Computed values

Q: What does DFT-PBEsol give for BaCd2 [No. 74]?
A: The electronic density of states near the Fermi level (within about 0.4 eV) is 0.774 states/eV per atom, the polycrystalline shear modulus in the Voigt-Reuss-Hill approximation is 8.93 GPa, the polycrystalline Young's modulus (Hill) is 24.57 GPa, the VRH Poisson's ratio is 0.375, the longitudinal sound velocity v_l (polycrystalline) is 2.595 km s⁻¹ and the v_t (polycrystal) is 1.160 km s⁻¹.

Q: What does PET-OMat-S+D3(BJ) (machine-learned potential) give for C3I3N3 [No. 167] (at 4.5 gigapascals)?
A: The mean atomic volume is 17 Å^3/atom.

Q: What does DFT-PBEsol give for AgZr3C2 [No. 194]?
A: The electronic density of states near the Fermi level (within about 0.4 eV) is 0.550 states/eV per atom.

Q: What does DFT-r2SCAN give for Cu4ZnHgGe2S2Se6 [No. 8] ((001) in-plane biaxial strain of +3%, no out-of-plane cell relaxation)?
A: The computed bandgap is 0.0 eV.